AlSb (space group F-43m), O on Sb's site at the Sb core of the 30° Shockley partial, Burgers vector 1/6⟨112⟩, line along ⟨110⟩, glide plane (111), core structure: glide set, with its core atoms paired along the line, one defect per 17.5 Å of line
functional: DFT-r2SCAN
dNN(O), bulk, q = -1: 1.87 Å
Löwdin charge of O in the bulk, charge state -1: -0.82 e

Cu₃Al (space group Pmmn, No. 59), freestanding [001]-oriented nanowire, 0.49 nm in diameter,, with a the shorter of a and b, 7 atoms per period, composition Al₂Cu₅
functional: DFT-r2SCAN
remark: partly reconstructed from the ideal cut; magnetic here, unlike the bulk, perhaps spuriously; another spin state competes
largest atomic moment, m_max: 0.05 μ_B
minimum local magnetic moment (negative if antiparallel to the largest): 0.01 μ_B
net magnetic moment per 7-atom cell (sum of atomic moments): 0.26 μ_B

Nb₄N₃ (space group I4/mmm, No. 139), titanium diffusion by exchange with a vacancy, substitutional on the Nb site, paired with V_Nb
functional: DFT-r2SCAN
remark: not checked against measurements; activation energies built on it missed their lab check
Em in the (001) plane: 3.55 eV
upper bound on the barrier to 3D long-range migration, Em: 4.22 eV
highest saddle-point energy for solute jumps, relative to the most stable solute–vacancy pair: 3.55 eV

reactant complex of the gas-phase reaction Mo(cyclo[CH2CHCHCHCHCHCH])(CO)2 + Si(NH2)(OSiH3)3 → MoH(NHSi(OSiH3)3)(cyclo[CH2CHCHCHCHCHCH])(CO)2, singlet; second reactant: a molecular model of an amino group on oxide; surface modeled: silicon oxynitride
functional: ωB97M-V//ωB97X-D3(BJ)
remark: not checked against measurements
relative enthalpy ΔH at 298 K (isolated reactants taken as zero): -118.8 kJ/mol

NbSi2 (space group P6222), Ca on Nb's site, rich limits set by the pure elements or spontaneous vacancies, ignoring other compounds
functional: optB86b-vdW on r2SCAN geometries
remark: not checked against measurements
solution energy of Ca under Nb-rich conditions, relative to bulk Ca: 2.72 eV
solution energy of Ca under Si-rich conditions, relative to bulk Ca: 1.12 eV

aqueous cleavage of the Si-O bond of Si(C(CH₃)₃)(OH)₂-OSiH₃ (a cluster model of a low-k film or a silane's monolayer) by H₃PO₄, associative attack at 1 molar etchant, with 3 more water molecules included explicitly
functional: ωB97M-V/SMD//B3LYP-D4
remark: this method missed its lab check
relative Gibbs energy of the post-reaction complex (25 °C, separated reactants as zero): 26.4 kJ/mol

shorted MFM stack of RuAl(110)/o-Hf₀.₅Zr₀.₅O₂(001) (Pca21)/RuAl(110), 8 cation planes thick, ordered alloy, CsCl-type RuAl strained to fit the film, abrupt single-domain model, polarization counted from cubic fluorite, with 1/2 O removed and 1/2 F added for each outermost cation at its top interface
functional: TASK on r2SCAN+rVV10 geometries
remark: not checked against measurements
change in mean electron barrier of both interfaces on polarization reversal (Pup − P_down): 0.41 eV

CoAl (space group Pm-3m, No. 221), freestanding [100]-oriented nanowire, 2.11 nm in diameter,, 88 atoms per unit cell, composition Al₄₄Co₄₄
functional: DFT-PBEsol
N_broken/N_bulk for bonds no longer than 2.93 Å in the ideal cut: 11 %
proportion of under-coordinated atoms in the unrelaxed, as-cut geometry: 41 %

freestanding GaN thin film with (0001) orientation and 10 cation layers derived from the wurtzite structure (P63mc), 2×2 periodicity, ion pairs adsorbed at 3 per 35 Å², OH⁻ on the positive side and H⁺ on the negative side
functional: r2SCAN+rVV10
remark: not checked against measurements
deviation of the cation interplanar spacing d_1,2 from its bulk value (planes indexed from the surface with positive polarization charge): 8.4 %
deviation of the cation interplanar spacing d_2,3 from its bulk value (planes indexed from the surface with positive polarization charge): -0.3 %
deviation of the cation interplanar spacing d_3,4 from its bulk value (planes indexed from the surface with positive polarization charge): 0.0 %
deviation of the cation interplanar spacing d_4,5 from its bulk value (planes indexed from the surface with positive polarization charge): 0.0 %
deviation of the cation interplanar spacing d_5,6 from its bulk value (planes indexed from the surface with positive polarization charge): -0.1 %

TaSi2 (space group P6222), interstitial Cl, another low site, Cl next to 5 Si and 2 Ta, host Si displaced off the lattice sites, 0.87 Å from the nearest ideal Si site
functional: RPBE on rescaled r2SCAN geometries
remark: not checked against measurements
energy relative to r2SCAN's most stable site (Cl next to 6 Si and 2 Ta, host Si displaced off the lattice sites), without zero-point energy: -0.01 eV

reaction Pt(CH2CHCH2)2* → Pt(CH2CHCH2)* + CH2CHCH2* on Si-terminated PtSi(011) (axes b < a < c) precovered with 2.5 H per nm², supercell area of 1.58 nm²
functional: rev-vdW-DF2
remark: the saddle is mainly another motion than the bond's breaking
dTS(Pt-C), breaking bond: 3.16 Å
ν_imag of the transition state (magnitude, slab frozen): 69 cm⁻¹
net Bader charge on the adsorbate in the activated complex: -1.52 e
zero-point energy correction to the forward activation energy: -0.04 eV

the aqueous cleavage of the Si-C bond of SiF3-C≡CH (a cluster model of a low-k film, as made or after a plasma) by water, 3 further explicit waters, in pure water, associative path
functional: PBE0-D3(BJ)/SMD//B3LYP-D4
remark: this method missed its lab check; the change with temperature is unreliable
log10 of the Eyring rate constant per bond (s⁻¹) in pure water at 80 °C: 1.2
log10 of the Eyring rate constant per bond (s⁻¹) in pure water at 160 °C: 2.0

clean β-Ga₂O₃(010) surface, C atom (in C2H6N; bonded to 3 H and N; one of 2 alike) of reacted SiMe2(NMe2)2 (split into C4H12NSi (on Ga and O) and C2H6N (on Ga)), surface coverage 0.73 nm⁻²
functional: r2SCAN ΔSCF on r2SCAN+rVV10 geometries
remark: its lab check passed, but had no case like this; the surface is metastable, as it has a lower form; other products may be lower
EB(C 1s) (adsorbate-free surface E_vac = 0, calibrated to one experimental line): 291.25 eV

N3≡Ga• dangling bond near the SiO₂/Al₀.₂₅Ga₀.₇₅N polar-face interfaces, 0.6 Å into the Al0.25Ga0.75N from interface 1, the metal face, (0001), of Al0.25Ga0.75N against SiO2, total charge 0, reaction: among the atoms of Ga-H + HF, a step that breaks Ga-H and F-H and forms Al-F and H-H
functional: DFT-HSE06
remark: one path at one site in one model; an end point may not be fully relaxed; the path dips below its start; not checked against measurements
reaction energy (negative = exothermic): -0.53 eV

cubic BN (F-43m) doped with Si on 3.12% of the B sites (2.7×10²¹ cm⁻³), neutral dopants arranged periodically, fixed undoped r2SCAN cell, without spin-orbit interaction
functional: HSE06 on r2SCAN geometries
remark: this method missed its lab check
calculated doping-induced change in the separation of the host-like conduction and valence band edges: -0.285 eV

amorphous mixed oxide of indium, gallium and zinc in the atomic proportions 2:3:1, O atom (bonded to 1 In and 2 Ga at 1.80 to 2.15 Å), melt-quench model no. 3, without defects
functional: r2SCAN with semicore states
remark: such values missed their lab check; a learned potential made the glass
¹⁷O QCC (C_Q): 4.09 MHz